Simulation summary

We ran PBE0-D3(BJ)//ωB97X-D3(BJ) on the gas-phase dissociative ionization e⁻ + WF5(NiPr2) → WF4(NiPr2)⁺ + F + 2 e⁻ (remark: not checked against measurements) and found that its thermochemical reaction threshold ΔE(0 K) is 11.57 eV.
We ran LAK on r2SCAN geometries on an O atom (bonded to 2 In, 1 Ga and 1 Zn; 3.01 Å from the defect) at an O vacancy (charge +2; the missing O was bonded to 2 In and 2 Zn; nearest metals Zn at 2.1 Å, In at 2.3 Å, In at 2.3 Å, Zn at 2.4 Å and Zn at 3.5 Å) in amorphous In-Ga-Zn oxide (In:Ga:Zn = 2:1:3) (remark: such values missed their lab check; a learned potential made the glass) and found that its electric quadrupole coupling constant C_Q of the O-17 nucleus is -3.07 MHz.
We ran r2SCAN ΔSCF on r2SCAN+rVV10 geometries on an N atom (in C8H25N4Sn; bonded to H, 2 C and Sn; donating an H bond to O) of reacted Sn(NMe2)4 (turned into C8H25N4Sn (with H from the slab, on Hf and N)) on aminated m-HfO₂(001) surface with bridging NH₂ and bridging OH coverages of 3.8 and 3.8 nm⁻², respectively (adsorbed at a surface density of 0.95 × 10¹⁴ per cm²) (remark: not checked against measurements; the surface is metastable, as it has a lower form; other products may be lower) and found that its N 1s binding energy shift with respect to N bound to 2 C and one Sn in gas-phase TDMASn is 0.98 eV, its initial-state N 1s binding-energy shift vs. N bound to 2 C and Sn in gas-phase TDMASn is 1.72 eV and its final-state contribution to the N 1s core-level shift vs. N bonded to 2 C and Sn in gas-phase Sn(NMe2)4 is -0.74 eV.
We ran r2SCAN on F_i at the Si core of the Lomer edge dislocation in silicon carbide (SiC) (F4̄3m) (Burgers vector 1/2⟨110⟩, line along ⟨110⟩, glide plane (001), core structure: 5/7 ring, one defect per 12.3 Å of line) (remark: not checked against measurements; the crystal between the cell's cores is strongly sheared) and found that its +1/0 charge-state transition energy at the dislocation core, referenced to the bulk valence band edge is 1.40 eV and its charge transition level ε(+1/-1) in the bulk, relative to the VBM is 0.71 eV.
When the band of the Si-H stretch of SiH bonded to three Si (one mode per cell) at the reacting site after the step GeH3CH3(g) → GeH2CH3* + H* (at the two atoms of one dimer (bare Si and bare Si)) on silicon (001) (clean, 2x1 reconstruction) (cell area 2.4 nm²) is calculated with r2SCAN+rVV10 (remark: the product may have lower forms), the bond length averaged over the stretching bonds is 1.493 Å and the interatomic force constant along the bond axis, from the Cartesian Hessian is 16.1 eV/Å².
We ran r2SCAN+rVV10 on the reaction O-GeF3* + H2O → O-GeF2(OH)* + HF (co-reactant's ligand exchange; following O-H* + GeF4 → O-GeF3* + HF; the grafted Ge is bonded to one O of the surface) on α-cristobalite SiO₂(101) surface with 4.9 single silanol groups/nm² (1.63 nm² supercell) (remark: not checked against measurements) and found that its ΔE_ads of the pre-reaction complex (negative when bound) is -0.87 eV, its reaction energy from separated reactants to separated products is -0.03 eV, its net energy change for adsorption plus surface reaction, starting from separated reactants and excluding product desorption is -0.76 eV and its ΔE for desorption of the volatile product is 0.73 eV.
When the reaction O-H* + AsCl3 → O-AsCl2* + HCl (first ligand exchange) on hydroxylated α-Al2O3(0001), with 15.3 bridging OH per nm² (1.37 nm² cell) is calculated with rev-vdW-DF2//r2SCAN+rVV10 (remark: r2SCAN+rVV10 missed its lab check on barriers), the E_act (adsorbed reactants → TS) is 0.37 eV, the TS energy relative to isolated reactants is -0.42 eV, the E(TS) − E(adsorbed products) is 0.41 eV and the overall barrier for reaction and desorption, taken as the largest uphill energy difference from any earlier to any later state is 0.53 eV.
We ran rev-vdW-DF2//r2SCAN+rVV10 on the etch reaction 1/2 Ga2O3(s) + 3 HCl(g) + N2H4(g) → GaCl3(N2H4)(g) + 1.5 H2O(g) of bulk Ga2O3 (C2/m) (remark: only r2SCAN+rVV10 has a lab check's verdict) and found that its ΔE_rxn per atom removed (overall reaction) is -1.57 eV.
When the first-order saddle point on the gas-phase protolysis pathway from Ta(CH₃)₃Cl₂ + HBr to Ta(CH₃)₂BrCl₂ + CH₄ (singlet pathway) is calculated with ωB97X-D3(BJ), the r_H–C (forming bond) is 1.58 Å and the H–C Mayer bond order (forming bond) is 0.21.
We ran r2SCAN+rVV10 on a 5-atom Mn cluster on bare ZrN(100) (lowest heaped or upright form) and found that its minimum Mn–Mn distance within the cluster is 2.61 Å, its d_min to surface N is 2.04 Å, its total Bader charge of the cluster is -0.12 e, its net spin magnetisation of the cluster by Hirshfeld partitioning is 13.0 μ_B and its E_adh, frozen free-cluster reference (positive = bound) is 8.51 eV.
We ran r2SCAN+rVV10 on Sn_6 on clean TaC(100) (lowest in energy among the heaped or upright isomers) and found that its minimum Sn–Sn distance within the cluster is 2.86 Å, its d_min to surface C is 2.29 Å, its total Bader charge of the cluster is 0.60 e, its net spin magnetisation of the cluster by Hirshfeld partitioning is 0.0 μ_B and its E_adh, frozen free-cluster reference (positive = bound) is 10.17 eV.
We ran rev-vdW-DF2 on an ordered monolayer of the phosphonic acid C6H6F9O3P (R-PO(OH)2 → RPO3H* + ½ H2, R = 1H,1H,2H,2H-perfluorohexyl) on bare Ta(110) surface (3.72 × 10¹⁴ molecules/cm², 2 per cell) (remark: this kind of calculation missed its lab check; such changes were mostly too negative) and found that its change in work function after coating (Δφ) is -0.38 eV.
We ran rev-vdW-DF2 on an ordered monolayer of the carboxylic acid C12H24O3 (R-COOH → RCOO* + ½ H2, R = 11-hydroxyundecyl) on pristine NiAl(110) (3.46 × 10¹⁴ molecules/cm², 2 per cell) (remark: this kind of calculation missed its lab check; such changes were mostly too negative) and found that its change in work function after coating (Δφ) is -1.77 eV.
We ran r2SCAN ΔSCF on r2SCAN+rVV10 geometries on an O atom (bonded to H and C, and to Co of the surface) of intact adsorbed BuOH on bare Co(0001) (coverage 1.19 per nm²) (remark: not checked against measurements) and found that its core-level O 1s binding-energy shift (relative to O bonded to H and C in gaseous BuOH, after adding the adsorbate-free surface's work function) is -0.60 eV, its initial-state part of the O 1s shift (relative to O bonded to H and C in gaseous BuOH, after adding the adsorbate-free surface's work function) is 2.38 eV and its final-state (screening) part of the O 1s shift (relative to O bonded to H and C in gaseous BuOH, after adding the adsorbate-free surface's work function) is -2.98 eV.
We ran DD-r2SCAN on the bismuth-carbon pair (Bi_Ge–C_Ge) in diamond-cubic germanium (total magnetic moment 0 μB for q = +1 and 1 μB for q = 0) (remark: from an extrapolated curve; such values missed their lab check) and found that its Franck–Condon relaxation energy in charge state 0 after a vertical transition from charge state +1 is 0.17 eV and its dimensionless Huang–Rhys coupling constant S for the defect relaxing in charge state 0 from its charge +1 geometry is 14.
We ran CCSD(T) with a fixed core hole on r2SCAN+rVV10 geometries on a C atom (bonded to 2 H, C and S) of gaseous butanethiol (BuSH) (isolated molecule) and found that its C 1s binding energy shift relative to C bonded to 4 H in gas-phase CH₄ is 0.37 eV.